First-principles data

Compound	Symmetry	Case	Functional	Remark	Result
bare Ta(110)	-	surface Ta atom (bonded to 10 Ta, and to Si of the adsorbate; level with the adsorbate-free surface's top heavy atom) beside the adsorbed product of the step SiH2Cl2 → SiH2Cl* + Cl*, coverage 0.81 per nm²	PBEsol ΔSCF on r2SCAN+rVV10 geometries	its lab check passed, but had no case like this; the product may have lower forms	Ta 4f7/2 BE (vs. E_F, one-point calibration to experiment) 21.84 eV; Ta 4f7/2 chemical shift referenced to the substrate's own Ta 4f7/2 line 0.27 eV
WF6 adsorbed on bare Ge(111), with adatoms and rest atoms (2×2)	-	coverage 0.60 per nm², intact	r2SCAN+rVV10	-	distortion energy of the surface on adsorption 0.26 eV; adsorbate preparation energy 1.26 eV; interaction energy of the strained adsorbate and surface in the distortion/interaction analysis -2.16 eV; change in nonlocal dispersion energy on adsorption -0.33 eV
F at the Σ7 (321)[-111] symmetric tilt grain boundary in fcc Cu	-	substituting for Cu, 4.18 solute atoms per nm²	r2SCAN meta-GGA	-	smallest distance between an fluorine atom and any copper atom 2.10 angstrom; q_Bader(F solute) -0.77 e; grain boundary expansion relative to the clean boundary, measured along the boundary normal -0.11 angstrom
amorphous In-Ga-Zn oxide (In:Ga:Zn = 5:1:6)	-	Zn atom (bonded to 4 O; 2.88 Å from the defect) at an O vacancy (charge +2; the missing O was bonded to 2 In and 2 Zn; nearest metals In at 2.2 Å, Zn at 2.5 Å, Zn at 2.5 Å, Zn at 2.9 Å and Zn at 3.2 Å)	r2SCAN meta-GGA	such values missed their lab check; a learned potential made the glass; includes a lasting rearrangement of the glass	nuclear quadrupole coupling constant C_Q of ⁶⁷Zn -13.7 MHz; quadrupole asymmetry parameter η 0.27
clean MgO(100)	-	B atom (in B2H6; bonded to 4 H) of reacted B2H6 (rearranged), coverage 0.71 per nm²	PBEsol ΔSCF on r2SCAN+rVV10 geometries	not checked against measurements; other products may be lower	B 1s core-level shift with respect to B bound to 4 H and another B in gaseous B2H6 -3.71 eV
YSi	Cmcm	interstitial Cl	RPBE	not checked against measurements	defect formation energy relative to the lowest-energy Cl site at the Si-rich limit where a native defect becomes spontaneous 0.71 eV
HfO2, tetragonal, S.G. P42/nmc, cation sites 6.25% Al and 3.12% Mo	-	stress-free, one quasi-random Hf29Al2MoO64 cell	r2SCAN+rVV10	the tetragonal cell is distorted, and is tetragonal only on average	mean BEC of Al 3.21 e; mean BEC of Hf 5.18 e; mean BEC of Mo 6.35 e; mean BEC of O -2.55 e
an O vacancy with added N near the interface of amorphous HfO2 on amorphous InGa3Zn2O8	-	0.2 Å into the amorphous HfO2 from interface 1	r2SCAN meta-GGA	one site in one model; includes a wider rearrangement of the stack; a lower structure may be missing; not checked against measurements	passivation reaction energy referenced to N2 molecules, with the Fermi level at mid-gap of amorphous InGa3Zn2O8 (negative = exothermic) 0.05 eV; energy of reaction for passivation from NH3 with 3/2 H2 given off, Fermi energy at midgap of amorphous InGa3Zn2O8 (negative = exothermic) 1.04 eV
gaseous Fe(acac)	-	name: (acetylacetonato)iron	ωB97M-V//ωB97X-D3(BJ)	a ground state's spin is unsure	EA (adiabatic) 0.65 eV
zinc oxide (ZnO)	-	copper replacing zinc neighboring sulfur replacing oxygen, charge +1, spin 1, about Cs symmetry, nucleus: Cu with 3 O at 1.88 to 1.90 Å and 1 S at 2.24 Å, part of the defect and with the most spin	HSE06 hybrid DFT	not checked against measurements	⁶³Cu quadrupole coupling constant C_Q -28.4 MHz; η 0.43
(100)-oriented Si slab with a 2×1 reconstruction and every dimer atom singly terminated by Br	-	one impact of a neutral 50 eV Ar atom, incident at 55° from the normal, on a line that passes 1.80 Å from Br 2.1 Å above the top and 1.84 Å from Br 2.1 Å above the top, slab at 0 K, depths below the host's highest atom, negative above it	r2SCAN molecular dynamics	one trajectory, not a mean	instantaneous slab kinetic energy (t = 304.5 fs) 13.55 eV; instantaneous slab kinetic energy (t = 345.1 fs) 13.00 eV; instantaneous slab kinetic energy (t = 680.4 fs) 6.95 eV
bare (111) slab of bixbyite-phase In2O3	-	C atom (bonded to 2 O and C, and to O of the surface) of intact adsorbed acetic acid, coverage 0.56 per nm²	r2SCAN+rVV10	at best metastable, as a reacted form is lower	C-O bond length (min) 1.36 angstrom; C-O bond length (max) 1.40 angstrom; bonded C–C distance 1.51 angstrom; C–O(surf) bond length 1.49 angstrom; z − z(top heavy atom of the adsorbate-free surface) 1.3 angstrom
monoclinic hafnium oxide	-	yttrium replacing hafnium neighboring zirconium replacing hafnium, charge 0, spin 1/2, about C1 symmetry, nucleus: Zr with 7 O at 1.99 to 2.26 Å, part of the defect, 3.72 Å from the atom with the most spin	r2SCAN on HSE06 geometries	-	net spin within the atom's Voronoi cell -0.002 electrons
amorphous SiO2 surface bearing 1.4 free OH groups per square nanometer	-	etch step (*O)2SiF2 + HF(g) + H2O(g) → (*O)SiF3 + *OH + H2O(g) (HF breaking the Si-O back bond, with H2O as the proton's relay; once the site has reacted with 1 HF), at the Si that starts bonded to F at 1.58, F at 1.58, O at 1.59 and O at 1.60 Å, whose 1.60 Å bond breaks, 1.45 nm² cell	rev-vdW-DF2//r2SCAN+rVV10	not checked against measurements; one patch of a glass that a learned potential made; one site of one small amorphous model; the surface is metastable, as it has a lower form	coadsorption energy E_coads of both reactant molecules (negative = bound) -1.13 eV; reaction energy ΔE_r (free reactants → free products) -0.32 eV; net energy change from separated reactants to separated products at the best site located -0.57 eV; relative energy of the adsorbed product state (separated reactants = 0) -1.38 eV
H diffusion along the coincidence interface between Mo (110) and Ti (0001)	-	matched at 15:14 surface cells, rotated by 0.4°, Ti strained by 1.4% and -0.6%	RPBE	the same calculation in r2SCAN missed its lab check; an idealized interface; a lower structure of the clean boundary exists	relative stability of substitutional H (energy above the lowest-energy H state there) 2.29 eV
ordered Mg0.25Zn0.75Se	P-43m	boron replacing selenium, an ordered alloy	HSE06 hybrid DFT	-	emission linewidth at 300 K for electron capture by the 0 charge state 0.43 eV
ordered Hf0.5Zr0.5O2	Pc	magnesium replacing hafnium neighboring tantalum replacing hafnium, an ordered alloy, in its lowest form at each charge	r2SCAN meta-GGA	not checked against measurements	(0/-) charge transition level above the VBM 0.26 eV; ∂(ε(0/-1) − E_VBM)/∂P 4 meV/GPa; rate of change with pressure of E_C − E_T for the (0/-1) level 9 meV/GPa
germanium vacancy close to the interface between SiO2 and Si0.5Ge0.5(001) strained to the Si lattice constant	-	9.1 Å into the Si0.5Ge0.5 from interface 2, at a site bonded to 2 Ge + 2 Si	HSE06 hybrid DFT	one site in one model; this method missed its lab check	isotropic part of the 29Si hyperfine tensor at the atom with the largest spin, charge state -1 -469.4 MHz
bare Ir(111)	-	ordered monolayer of the thiol C6H6S (R-SH → RS* + ½ H2, R = phenyl), 4.49 molecules per nm², 2 per cell	optB88-vdW on rev-vdW-DF2 geometries	not checked against measurements; noisy by about 0.05 eV	φ (uncoated substrate) 5.77 eV
surface Co(CO)3(NO) splitting into Co(CO)2(NO) and CO, all adsorbed, on Al/Co-terminated CoAl(110) precovered with 4.4 H per nm²	-	0.91 nm² cell	rev-vdW-DF2	-	length of the breaking Co-C bond in the transition state 1.96 angstrom; imaginary frequency of the transition state (magnitude, rigid slab) 32 cm⁻¹; net QTAIM charge on the adsorbate in the transition state -1.51 e; zero-point energy correction to the forward activation energy 0.01 eV
amorphous Na2Si2O5 network	-	reaction Si-O + HF → Si-F + H-O of one molecule with one Si-O bond, at one 1.64 Å bond picked as typical, with the attacked Si bonded to 4 O, and the leaving O to 2 Si at an angle of 130° to the bond	PBE0-D3(BJ) on r2SCAN+rVV10 geometries	a learned potential made the glass; the highest of 2 saddles	calculated E_g (Γ point, TS) 5.96 eV
Se-site Sb in free-standing 1T-SnSe2 single layer	-	-	rev-vdW-DF2	the same atoms are lower as another defect; such values missed their lab check	(2+/+) charge transition level above the VBM -0.68 eV; (2+/+) charge transition level below the CBM 1.40 eV; (+2/+1) charge transition level relative to the vacuum level -6.86 eV
Pt	Fm-3m	solute Co on the (111) surface, unreconstructed, with the B step (close-packed, with a triangular microfacet), on the vicinal (332) surface with terraces 12.8 Å wide, one Co per 8.3 Å of step, with Co in place of a top-layer Pt atom at the step's foot	RPBE on rescaled PBEsol geometries	-	magnetic moment on the Co atom 2.2 Bohr magnetons
c-boron nitride	-	carbon replacing boron neighboring silicon replacing boron, charge 0, Cs symmetry, atom: the defect's C, with 3 N and 1 Si as neighbours	r2SCAN meta-GGA	-	Einstein frequency along the stiffest axis (all other atoms fixed) 982 cm⁻¹; second-highest vibrational wavenumber from the single-atom partial Hessian (all other atoms frozen) 973 cm⁻¹; Einstein wavenumber along the softest principal axis (all other atoms fixed) 792 cm⁻¹